Simulation summary

- monoclinic Pb$_5$STe$_4$ in C2/m, #12: rev-vdW-DF2 computed electronic band gap 0.57 eV
- monoclinic Nb$_5$V(110) slab in C2/m, #12, t$_{film}$ = 9.2 Å: DFT-r2SCAN computed electronic band gap 0.00 eV
- HfGeO4 in P-421m, (100) surface, 11.6 Å film: rSCAN computed electronic band gap 3.68 eV
- ScPt$_2$In, (110)-oriented film, thickness ~7 Å, Cd replacing the outermost In atoms: HSE12s+SOC computed electronic band gap 0.00 eV
- monoclinic Mo$_5$S$_6$Se$_4$ in Cm, #8, two-dimensional structure, 1L nanosheet: HSE06+D3(BJ) computed electronic band gap 2.04 eV
- orthorhombic IrPTe(010) slab in Pmn2$_1$, #31, t$_{film}$ = 19.6 Å: SOGGA computed electronic band gap 0.00 eV
- monoclinic SrGeN$_2$(001) slab in P2$_1$/c, #14, t$_{film}$ = 13.1 Å: DFT-HSE06 computed electronic band gap 2.52 eV
- tetragonal LaPtBN(100) slab in P4/nmm, #129, t$_{film}$ = 5.7 Å: DFT-HSE06 computed electronic band gap 0.00 eV [measured: bulk LaPtBN (P4/nmm): band gap 0 eV (a metal, no gap)]
- orthorhombic Nd$_2$Ni$_2$Al in Immm, #71: DFT-r2SCAN computed electronic band gap 0.00 eV
- hexagonal Mg$_2$PdAl(0001) slab in P6$_3$/mmc, #194, t$_{film}$ = 17.2 Å: DFT-HSE06 computed electronic band gap 0.00 eV
- La2NiRuO6 in P21/c, (010) surface, 11.3 Å film: DFT-HSE06 computed electronic band gap 1.88 eV
- orthorhombic Al$_4$CO$_4$(110) slab in Cmc2$_1$, #36, t$_{film}$ = 9.6 Å: optB88-vdW computed electronic band gap 0.17 eV